Calculated properties

HfN$_{2}$Zr in P$\bar{3}$m1, neutral vacant N site (next to 6 Zr), simulation box of 32 atoms by DFT (LDA) → average outward movement of the atoms coordinating the defect site 0.039 Å, maximum host-atom displacement 0.042 Å
Ga4Al2As5P in P1 by DFT-r2SCAN → ΔE$_{f}$ -0.51 eV per atom